First-principles data

formula & space group & case & functional & remark & result \\
\hline
CaF2 & Fm-3m & O on F's site, net spin 1 μB at charge +2 and 0 μB at charge +1 & r2SCAN & one charge would lose its carrier to a band; such energies were too low in their lab check & vertical emission energy for radiative capture of an electron by the defect in charge state +2 5.80 eV; Franck-Condon photoionization energy for hole release from charge +2 2.23 eV \\
interstitial C near the interface of nitrided SiO2 on 4H-SiC(11-20) & - & 0.9 Å into the amorphous SiO2 from interface 2, bonded to 1 N at charge +2, bonded to 1 H + 1 O + 2 Si at charge -2 & r2SCAN & one site in one model; the defect moves or rebonds away from this site; the same calculation in HSE06 missed its lab check & U_eff (q = 0) 2.31 eV \\
glassy GeO$_{2}$ & - & one N2 molecule, most favorable site in one cell, center to nearest glass atom 3.22 Å before insertion, shortest contact after insertion 3.02 Å for N–O & r2SCAN on r2SCAN+rVV10 geometries & not checked against measurements; a learned potential made the glass & incorporation energy E$_{inc}$ (free-gas reference, negative means bound) -0.11 eV \\
3C-silicon carbide & - & nearest-neighbor P$_{\mathrm{Si}}$–B$_{\mathrm{C}}$ pair, 3C polytype, charge +1, spin 1/2, about Cs symmetry, nucleus: Si with 3 C at 1.89 Å and 1 B at 1.95 Å, 1.95 Å from the atom with the most spin & HSE06 & probably depends on the cell's size; the isotropic part lacks core polarization & Si-29 contact hyperfine constant 19.9 MHz; anisotropic ²⁹Si hyperfine constant b (A∥ = a + 2b) 0.55 MHz \\
bilayer of GaSe-type Ga2SeTe (Te-Ga-Ga-Se from the bottom) on GaSe-type Ga2SeTe (Se-Ga-Ga-Te from the bottom) sliding from AbbA BaaB to AbbA CbbC stacking & - & site letters run upward through the stack, cations lowercase and anions uppercase & optB86b-vdW & not checked against measurements; sensitive to the choice of valence shells & interlayer binding energy (in AbbA BaaB stacking) 19.26 meV/Å²; interlayer sliding barrier for sliding away from AbbA BaaB stacking 21.57 meV per unit cell; sliding barrier per area (out of AbbA BaaB stacking) 1.609 meV/Å²; ΔE$_{slide}$ from AbbA CbbC stacking 13.72 meV per unit cell; peak interlayer shear stress (out of AbbA BaaB stacking) 327 MPa \\
amorphous In-Ga-Zn oxide (In:Ga:Zn = 1:4:1) & - & O atom (bonded to 1 In, 2 Ga and 1 Zn at 1.87 to 2.33 Å), defect-free, quenched sample 8 & r2SCAN & such values missed their lab check; a learned potential made the glass; the sign means little, as η is near 1 & ¹⁷O quadrupole coupling constant (C_Q) -3.47 MHz; η$_{Q}$ 0.95 \\
amorphous SiO$_{2}$ with 4.1 OH/nm² & - & band of the antisymmetric Si-O stretch of OH bonded to Si (mixed with the bend of OH bonded to Si; one mode per cell) at the reacting site before the step O-H* + HfCl4 → O-HfCl3* + HCl, cell area 1.5 nm² & r2SCAN+rVV10 & one small patch, and a learned potential made the glass & average length of the bonds undergoing the stretching vibration 1.611 angstrom; longitudinal interatomic force constant (Cartesian IFC) of the bond 28.9 eV/Å²; contrib. of named motion to band 48 % \\
β-Si$_{3}$N$_{4}$(0001) termination carrying 6.0 NH$_{2}$ + 6.0 NH per nm² & - & Si atom (in a molecule with no bond to the surface; bonded to 3 O and C) of intact adsorbed (3-aminopropyl)triethoxysilane, areal coverage of 0.67 per square nanometer & r2SCAN ΔSCF on r2SCAN+rVV10 geometries & not checked against measurements & core-level Si 2p3/2 binding-energy shift (relative to Si bonded to 3 O and C in gaseous APTES) -0.57 eV; initial-state part of the Si 2p3/2 shift (relative to Si bonded to 3 O and C in gaseous APTES) 0.17 eV; final-state (screening) part of the Si 2p3/2 shift (relative to Si bonded to 3 O and C in gaseous APTES) -0.74 eV \\
monoclinic (P21/c) ZrO2 with Y on 6.25% of the cation sites and V on 6.25% of the cation sites & - & stress-free, one quasi-random Zr28Y2V2O64 cell & r2SCAN+rVV10 & not checked against measurements & mean optical dielectric constant 5.01 \\
the reaction Si3H8* → SiH3SiH2* + SiH3* on Si-terminated tetragonal MoSi2(112) precovered with 1.8 C6H6 per nm² & - & 1.65 nm² cell & harmonic transition-state theory on RPBE//rev-vdW-DF2 & only an estimate, as no saddle converged; the reactant is unbound in this method, so this means little & lg(k$_{fwd}$/s⁻¹) at 200 °C 2.8; lg(k$_{fwd}$/s⁻¹) at 300 °C 4.3; lg(k$_{fwd}$/s⁻¹) at 400 °C 5.4 \\
single Re atom on freestanding 1T-ZrS$_{2}$ monolayer with one S vacancy in the top S layer & - & at the site where it settles coming from above, 47 atoms per repeat unit of the sheet & HSE06+rVV10 on r2SCAN+rVV10 geometries & - & HOMO level, with the atom-side vacuum level as zero -6.02 eV; E$_{LUMO}$ − E$_{vac}$ (atom side) -4.89 eV \\
amorphous oxide with a metal composition of In:Ga:Zn = 2:3:1 & - & Ga atom (bonded to 4 O; 3.71 Å from the defect) at an O vacancy (charge 0; the missing O was bonded to 2 In and 1 Ga; nearest metals Ga at 1.5 Å, In at 2.4 Å, In at 2.5 Å, Zn at 2.9 Å and Ga at 2.9 Å) & HSE06 on r2SCAN geometries & such values missed their lab check; a learned potential made the glass & gallium-71 quadrupolar coupling C_Q 20.8 MHz \\